HSE06 hybrid DFT predicts that In2AlGa2As4Sb (space group Cm) has a computed bandgap energy of 0.94 eV.

GGA-PBEsol gives a (010) slab of Pb4SSe3 (space group C2/m) (10.7 Å film) (remark: doubtful: the gap is so narrow that the bands may be crossed or inverted) a computed bandgap energy of 0.14 eV.

RS-DDH predicts that MgTeO4 (space group P2/c) has a computed bandgap energy of 4.62 eV.

PBEsol+DMFT predicts that Co2AlGa (space group Fm-3m) has a computed bandgap energy of 0.00 eV.

HSE06 hybrid DFT gives Sr2BiF2 (space group I4/mmm) a computed bandgap energy of 0.00 eV.

HSE06 hybrid DFT gives a (001) slab of NaCl-type YSb (18.4 Å film) a computed bandgap energy of 0.00 eV.

GGA-PBEsol predicts that a (110) slab of RuIr2Co (space group P4/mmm) (7.5 Å film) has a computed bandgap energy of 0.00 eV.

HSE06+D3(BJ) predicts that a freestanding sheet of PdF4 (space group Cmce) (1 layer) (remark: doubtful) has a computed bandgap energy of 0.79 eV.

DFT-LDA predicts that a (11-20) slab of CsAgSnCl6 (space group P312) (6.8 Å film) has a computed bandgap energy of 1.53 eV.

rVV10 predicts that a freestanding sheet of CaMgP2Se6 (space group R3) (2 layers) has a computed bandgap energy of 1.97 eV.

GGA-PBEsol gives BaHfAs2 (space group R-3m) a computed bandgap energy of 0.00 eV.

HSE06 hybrid DFT predicts that a (001) slab of Ag8Al3 (space group C2/m) (10.1 Å film) has a computed bandgap energy of 0.00 eV.

HISS+SOC predicts that a (11-20) slab of Ga3Al2PSb4 (space group R3m) (4.2 Å film) has a computed bandgap energy of 2.09 eV.

SOGGA gives a (100) slab of MnGaAl2 (space group I4/mmm) (3.7 Å film) a computed bandgap energy of 0.00 eV.

MS0 gives Nb2Ir2GaBi (space group I-42d) a computed bandgap energy of 0.67 eV.

LAK predicts that RaSrCdSb2 (space group Cmc21) has a computed bandgap energy of 0.86 eV.

HSE06 hybrid DFT gives a (11-20) slab of LiMgH3 (space group R-3) (9.9 Å film) a computed bandgap energy of 4.31 eV.

HISS gives TiPt8 (space group I4/mmm) a computed bandgap energy of 0.00 eV.

HSE06 hybrid DFT gives a (101) slab of Rh5Ni4 (space group I4/mmm) (6.6 Å film) a computed bandgap energy of 0.00 eV.

HSE06 hybrid DFT predicts that InSnSe3 (space group P-1) has a computed bandgap energy of 0.00 eV.

HSE06 hybrid DFT predicts that Fr2MgS2 (space group Ibam) has a computed bandgap energy of 3.18 eV.

HSE06 hybrid DFT predicts that a (001) slab of Al2VO5 (space group Cmcm) (14.3 Å film) (remark: doubtful) has a computed bandgap energy of 1.76 eV.

HISS predicts that the (110) surface of Ir2ZnGa (space group P4/mmm) (8.5 Å film) has a computed bandgap energy of 0.00 eV.

HSE06 hybrid DFT gives the (010) surface of WIrRh (space group P21/m) (8.7 Å film) a computed bandgap energy of 0.00 eV.

HSE03+SOC predicts that LaScPd2Ga2 (space group P-3m1) has a computed bandgap energy of 0.00 eV.

HSE06 hybrid DFT predicts that a slab model of the (10-10) surface of Sr2CaAg6 (about 7 Å thick ({11-20} on the underlying hexagonal axes), with Cu for the outermost Ag) has a computed bandgap energy of 0.00 eV.

SCAN+rVV10 gives a (100) slab of Sr2Pd (space group I4/mcm) (3.7 Å film) a computed bandgap energy of 0.00 eV.

HSE06 hybrid DFT predicts that a (11-20) slab of Hf2NiCu3Al2 (space group P3m1) (6.2 Å film) has a computed bandgap energy of 0.00 eV.

HSE06 hybrid DFT gives a (100) slab of Rh2Sb (space group Pnma) (8.5 Å film) a computed bandgap energy of 0.00 eV.

vdW-DF-cx predicts that Ta4NiPt (space group I422) has a computed bandgap energy of 0.00 eV.

HISS predicts that a (10-10) slab of Zr3PtNi2Zn3 (space group P-62m) (6.0 Å film) has a computed bandgap energy of 0.00 eV.

revPBE0 predicts that MgHg2S3 (space group Cmc21) has a computed bandgap energy of 2.43 eV.